an O vacancy with added F near the interface of amorphous HfO2 on amorphous SiO2, 5.5 Å into the amorphous SiO2 from interface 1
functional: HISS
remark: one site in one model; the same calculation in HSE06 missed its lab check
(+1/-1) charge transition level above the a-HfO₂ VBM: 4.78 eV

oxygen-vacancy–hydrogen complex near the interface of an amorphous HfO₂ film on amorphous Al₂O₃, 0.1 Å into the amorphous Al2O3 from interface 1
functional: DFT-r2SCAN
remark: one site in one model; one charge is only metastable; the glass itself may hold the carrier; the passivant doesn't stay bonded at the defect; the defect moves or rebonds away from this site; a nearby site is lower; a lower state of another sort isn't counted; includes a wider rearrangement of the stack; its depth differs with its charge; the same calculation in HSE06 missed its lab check
(+3/+2) charge transition level above the a-HfO₂ VBM: 4.64 eV

interstitial O near the interface of amorphous HfO2 on amorphous InGa3Zn2O8, 0.7 Å into the amorphous HfO2 from interface 1, bonded to 2 O at charge +2, bonded to 2 Hf + 2 Zn at charge -2
functional: DFT-HSE06
remark: one site in one model; includes a wider rearrangement of the stack; not converged with the cell's size; this method missed its lab check
(0/-2) charge transition level above the a-HfO₂ VBM: 1.41 eV
thermodynamic transition level (0/-2), energy below the conduction band minimum of amorphous HfO₂: 4.14 eV

Mo vacancy near the interface of amorphous HfO₂ on monolayer MoS₂, 3.0 Å into the monolayer MoS2 from interface 1, at a site bonded to 6 S
functional: HSE06+D3(BJ)
remark: one site in one model; includes a wider rearrangement of the stack; the carrier is trapped on other atoms nearby; not converged with the cell's size; this method missed its lab check
(0/-2) charge transition level above the a-HfO₂ VBM: 2.35 eV
thermodynamic transition level (0/-2), energy below the conduction band minimum of amorphous HfO₂: 3.20 eV